* K2SeBr6 (space group Fm-3m): r2SCAN meta-GGA a 10.49 Å, mass per unit volume 3.663 g/cm^3, average distance from each atom to its closest neighbor 2.830 Å [experiment: a = 10.36 Å (K2PtCl6 type)]
* wurtzite MgTe (space group P63mc), +2.4% uniaxial strain along [0001]: DFT (PBE) a 4.577 Å, cell parameter along the c axis 7.681 Å, mass per unit volume 3.621 g/cm^3, average distance from each atom to its closest neighbor 2.822 Å, shortest Te–neighbor distance in the first coordination shell 2.822 Å, longest center-to-vertex distance in the Te coordination polyhedron 2.850 Å [experiment: unstrained MgTe (wurtzite, P63mc): a = 4.54, c = 7.39 Å (298 K), density = 3.85 g/cm³]
* Ag₃In₃Sb₂ (space group Pmm2, orthorhombic): DFT (PBE) a 4.738 Å, b-axis lattice constant 8.644 Å, cell parameter along the c axis 5.170 Å, mass per unit volume 7.150 g/cm^3, average distance from each atom to its closest neighbor 2.851 Å
* Hf₃N₂O₃ (space group Cmcm, orthorhombic), ε_[001] = +2.25%, uniaxial: r2SCAN meta-GGA a 3.991 Å, b-axis lattice constant 10.44 Å, cell parameter along the c axis 10.72 Å, mass per unit volume 9.095 g/cm^3, average distance from each atom to its closest neighbor 2.076 Å, shortest O–neighbor distance in the first coordination shell 2.055 Å
* TiSi2NbC4 (space group P3m1), -0.8% biaxial strain in the (0001) plane: DFT (PBEsol) a 3.154 Å, cell parameter along the c axis 10.89 Å, mass per unit volume 4.338 g/cm^3, average distance from each atom to its closest neighbor 1.932 Å, shortest Nb–neighbor distance in the first coordination shell 2.039 Å, longest center-to-vertex distance in the Nb coordination polyhedron 2.134 Å
* Sn₂PtSSe₅, atomically thin sheet: DFT (PBEsol) a 3.741 Å, b-axis lattice constant 19.32 Å, average distance from each atom to its closest neighbor 2.552 Å, thickness between the outermost atoms 3.226 Å, shortest Pt–neighbor distance in the first coordination shell 2.416 Å, longest center-to-vertex distance in the Pt coordination polyhedron 2.510 Å
* Sn₃Si₅ (space group Cm, monoclinic), at 8 GPa: DFT-LDA a 14.72 Å, b-axis lattice constant 3.932 Å, cell parameter along the c axis 6.844 Å, mass per unit volume 4.667 g/cm^3, average distance from each atom to its closest neighbor 2.381 Å, average nearest-neighbor distance at the 4-coordinate Sn site 2.558 Å
* GaAl3N4 (space group Cm), -1.5% biaxial strain in the (001) plane: DFT (PBEsol) a 11.28 Å, b-axis lattice constant 3.083 Å, cell parameter along the c axis 5.441 Å, mass per unit volume 4.093 g/cm^3, average distance from each atom to its closest neighbor 1.884 Å, shortest Al–neighbor distance in the first coordination shell 1.872 Å
* BaZrPb₂Se₇ (space group Imma, orthorhombic), at 1.5 GPa: DFT (PBEsol) a 8.541 Å, b-axis lattice constant 9.453 Å, cell parameter along the c axis 15.87 Å, mass per unit volume 6.199 g/cm^3, average distance from each atom to its closest neighbor 2.800 Å, shortest Se–neighbor distance in the first coordination shell 2.699 Å
* In₂GaAl₃P₂N₄ (space group P1, triclinic), +3.6% equibiaxial strain in (001): DFT (PBE) a 5.867 Å, b-axis lattice constant 6.251 Å, cell parameter along the c axis 6.038 Å, mass per unit volume 4.334 g/cm^3, average distance from each atom to its closest neighbor 2.075 Å, shortest Ga–neighbor distance in the first coordination shell 1.989 Å
* MgZnO2 (space group R3m), +1.5% biaxial strain in the (0001) plane: DFT (PBE) a 3.320 Å, cell parameter along the c axis 15.75 Å, mass per unit volume 4.034 g/cm^3, average distance from each atom to its closest neighbor 2.001 Å, shortest O–neighbor distance in the first coordination shell 1.998 Å, longest center-to-vertex distance in the O coordination polyhedron 2.027 Å
* Hf₂N (space group P4₂/mnm, tetragonal), +2.4% equibiaxial strain in (110): DFT (PBEsol) a 5.318 Å, cell parameter along the c axis 3.298 Å, mass per unit volume 13.22 g/cm^3, average distance from each atom to its closest neighbor 2.217 Å, shortest N–neighbor distance in the first coordination shell 2.186 Å, longest center-to-vertex distance in the N coordination polyhedron 2.279 Å
* ZrTiSi2 (space group Pmmm), at 9 GPa: DFT (PBE) a 3.742 Å, b-axis lattice constant 3.843 Å, cell parameter along the c axis 4.251 Å, mass per unit volume 5.303 g/cm^3, average distance from each atom to its closest neighbor 2.682 Å, shortest Si–neighbor distance in the first coordination shell 2.682 Å
* Y₆ScAlN₈ (space group C2/m, monoclinic), ε_[001] = -2%, uniaxial: DFT (PBEsol) a 21.90 Å, b-axis lattice constant 3.361 Å, cell parameter along the c axis 5.700 Å, mass per unit volume 5.702 g/cm^3, average distance from each atom to its closest neighbor 2.320 Å, shortest Al–neighbor distance in the first coordination shell 2.222 Å
* CsHClF (space group Ima2, orthorhombic): DFT (PBEsol) a 8.347 Å, b-axis lattice constant 6.883 Å, cell parameter along the c axis 6.719 Å, mass per unit volume 3.241 g/cm^3, average distance from each atom to its closest neighbor 1.754 Å
* Hf₂Zr₃O₁₀ (space group R3̄m, rhombohedral), at 7.5 GPa: DFT (PBE) a 3.571 Å, cell parameter along the c axis 43.74 Å, mass per unit volume 8.152 g/cm^3, average distance from each atom to its closest neighbor 2.180 Å, shortest Zr–neighbor distance in the first coordination shell 2.190 Å, longest center-to-vertex distance in the Zr coordination polyhedron 2.202 Å
* Ca₃Pd₂Ni₂Bi₈ (space group Pbam, orthorhombic): DFT (PBE) a 10.79 Å, b-axis lattice constant 16.91 Å, cell parameter along the c axis 4.236 Å
* La₂Fe₂Zn₃Pb (space group Cmcm, orthorhombic): DFT (PBE) a 4.547 Å, b-axis lattice constant 16.53 Å, cell parameter along the c axis 9.105 Å
* AlCu (space group P2₁/m, monoclinic), -2% equibiaxial strain in (010): DFT (PBEsol) a 6.076 Å, b-axis lattice constant 2.745 Å, cell parameter along the c axis 6.626 Å, mass per unit volume 5.713 g/cm^3, average distance from each atom to its closest neighbor 2.475 Å, shortest Al–neighbor distance in the first coordination shell 2.470 Å [experiment: unstrained AlCu (body-centered orthorhombic): density = 5.13 g/cm³]
* SnGeSi (space group C2/m, monoclinic), +1% equibiaxial strain in (001): DFT (PBEsol) a 13.93 Å, b-axis lattice constant 4.159 Å, cell parameter along the c axis 5.859 Å, mass per unit volume 4.747 g/cm^3, average distance from each atom to its closest neighbor 2.474 Å, shortest Si–neighbor distance in the first coordination shell 2.361 Å
* BaCaNb₂O₆ (space group P4/mmm, tetragonal), -1% equibiaxial strain in (001): DFT (PBEsol) a 3.992 Å, cell parameter along the c axis 8.107 Å, mass per unit volume 5.903 g/cm^3, average distance from each atom to its closest neighbor 2.160 Å, shortest Nb–neighbor distance in the first coordination shell 1.977 Å, longest center-to-vertex distance in the Nb coordination polyhedron 2.076 Å
* HfTi₆N₇ (space group C2/m, monoclinic), ε_[001] = -1.6%, uniaxial: r2SCAN meta-GGA a 13.26 Å, b-axis lattice constant 3.042 Å, cell parameter along the c axis 7.310 Å, mass per unit volume 6.834 g/cm^3, average distance from each atom to its closest neighbor 2.105 Å, shortest N–neighbor distance in the first coordination shell 2.069 Å
* LaAgTi₂O₆ (space group P4/mmm, tetragonal): DFT (PBE) a 3.894 Å, cell parameter along the c axis 7.908 Å, mass per unit volume 6.074 g/cm^3, average distance from each atom to its closest neighbor 2.103 Å
* InNbCSn (space group P3m1, trigonal), at 0.5 GPa: DFT (PBE) a 3.438 Å, cell parameter along the c axis 8.024 Å, mass per unit volume 6.843 g/cm^3, average distance from each atom to its closest neighbor 2.219 Å